Calculated properties

compound; case; theory; remark; ⁶⁷Zn quadrupolar coupling constant C_Q [MHz]; asymmetry ηQ of the quadrupole coupling tensor
a-InGaZnO4 at a low density of 5.53 g/cm³; "Zn atom (bonded to 3 O and 1 H; to 4 O without the defect; 1.83 Å from the defect) at interstitial H (charge -1; as H on metal; nearest metals Ga at 1.7 Å, Zn at 1.8 Å, Zn at 2.1 Å, Zn at 3.3 Å and Ga at 3.7 Å)"; r2SCAN; "such values missed their lab check; a learned potential made the glass; usually not the lowest form at this charge; includes a lasting rearrangement of the glass"; 30.5; 0.57